Computed values

compound, space group, case, theory, remark, result
Ag₂HgSiSeTe₃, Cm, -, DFT (PBEsol), -, lowest optical phonon at the zone centre (negative if imaginary) 20.66 cm⁻¹
ordered Hf₀.₂₅Zr₀.₂₅Ti₀.₅O₂, I4̄, -, DFT (PBEsol), -, static dielectric constant 32
BaPd₂Al₃, P6/mmm, "Ni_Pd center, 1-in-12 replacement", HSE06 hybrid DFT, -, substitution energy 1.2 eV
ordered Na₀.₂₅Li₀.₇₅AuBr₂, R3̄m, -, vdW-DF2, -, electron effective mass 0.42 electron masses
Cs₂MoO₂S₂, C2/c, "(001)-oriented surface, thickness t = 13.1 Å", HSE06 hybrid DFT, -, mean distance to the nearest neighbour 2.262 Å; distance between the film's outermost nuclei 12.29 Å; shortest distance between two atoms 1.731 Å
ordered Sr₁.₅Ca₀.₅AuP, Cm, -, PET-OMat-S (machine-learned potential), -, transverse speed of sound in a polycrystal 1.762 km/s; elastic Debye temperature 186.0 K
WTi₂VC₄, R3m, "(112̄0)-oriented surface, thickness t = 7.5 Å", r2SCAN meta-GGA, -, mean distance to the nearest neighbour 2.019 Å; distance between the film's outermost nuclei 6.228 Å; shortest distance between two atoms 1.891 Å
WPt3Ni, -, "(010) film, about 14 Å thick (on the ordered crystal's own axes), with Au for the outermost Pt", r2SCAN meta-GGA, -, work function 5.2 eV
Pd₂InPb₃, Fmm2, -, MACE-MPA-0 (machine-learned potential), -, bulk modulus 60 GPa
Ti₃Cu, P4/mmm, "(110)-oriented surface, thickness t = 4.0 Å", SOGGA, -, density of states within about 0.2 eV of the Fermi level 1.441 states/eV per atom
ordered Hf₀.₈Zr₀.₂S₀.₄Se₁.₆, P3m1, "V_Se⁰ center (site 6 of 8), 45-site supercell, all Δμ = 0 relative to the elemental phases", PET-OMat-S+D3(BJ) (machine-learned potential), -, formation energy 3.4 eV
SrMgAl₄, P6/mmm, "(101̄0)-oriented surface, thickness t = 12.0 Å", PET-OMat-S (machine-learned potential), -, surface energy 0.9 J/m²
Ba2CuAu3P8, C2, -, r²SCAN-L, doubtful: it includes the strain energy of another functional's geometry, formation energy -0.5 eV per atom
NiHf, P31m, -, DFT (PBEsol), -, density of states within about 0.4 eV of the Fermi level 0.923 states/eV per atom
Sn2SiN4, Imma, -, DFT-LDA, -, electron effective mass 0.19 electron masses
Pd₇Cu₅, -, "slab cut parallel to the (100) plane, approximately 7 Å in thickness, {10-10}-oriented with respect to the parent hexagonal axes", MGGAC, -, density of states within about 0.2 eV of the Fermi level 1.228 states/eV per atom
BeZnTeSe, Pmc21, -, DFT (PBEsol), -, longitudinal speed of sound in a polycrystal 4.502 km/s; transverse speed of sound in a polycrystal 2.529 km/s; elastic Debye temperature 298.4 K
Cu₂Te₂O₅Cl₂, P4̄, "S_Cl center, 25% S substitution", HSE06 hybrid DFT, not the ground state, calculated gap between filled and empty levels 1.406 eV; net spin moment of the cell 3 μB; largest spin moment on one atom 0.708 μB
HfTi₂VN₄, P4mm, "Mo_Ti center (site 1 of 2), 1-in-8 replacement", HSE06 hybrid DFT, -, density of states within about 0.4 eV of the Fermi level 0.367 states/eV per atom
SrUSe₂O₈, P1̄, "V_O⁰ center (site 2 of 8), calculated in a cell of 24 atoms", DSH, -, calculated gap between filled and empty levels 3.675 eV; net spin moment of the cell 2 μB; largest spin moment on one atom 1.994 μB
K₂RuF₂Cl₄, C2/m, "Hᵢ⁰ center, calculated in a cell of 36 atoms", N12, -, net spin moment of the cell 9.001 μB; largest spin moment on one atom 1.546 μB
rhombohedral BiFeO₃, R3c, "Cl_O center, 1-in-18 replacement", DFT (PBEsol), doubtful, net spin moment of the cell 0.349 μB; largest spin moment on one atom 3.515 μB
Ce5Fe2B6, R-3m, -, optB86b-vdW, doubtful: this method may have relaxed the cell to another structure than the given one, density of states within about 0.4 eV of the Fermi level 1.134 states/eV per atom
CaPt₂, P6₃/mmc, "(101̄0)-oriented surface, thickness t = 9.3 Å", SOGGA, doubtful: it includes the strain energy of another functional's geometry, surface energy 1.5 J/m²